Simulation summary

The (021) facet of orthorhombic CoZr3 in #63 (Zr termination above ZrCo) was studied in r²SCAN, where its scalar surface stress ½ Tr f (positive if tensile) equals -0.1 N/m. Within r²SCAN+rVV10, the (001) surface of Y5Bi4Se in I4/m (ending in Y5Bi4Se over Y5Bi4Se) is found to have a scalar surface stress ½ Tr f (positive if tensile) of 1.3 N/m. Within r²SCAN, the (110) facet of Heusler TiCo2Ge (TiCo2Ge termination above TiCo2Ge) is found to have a scalar surface stress ½ Tr f (positive if tensile) of 3.6 N/m. Within r²SCAN+rVV10, the (100) surface of FeC6H2O4N2·2H2O in P-1 (ending in H (out of H2O) over HO (out of H2O) and O) is found to have a scalar surface stress ½ Tr f (positive if tensile) of 0.2 N/m.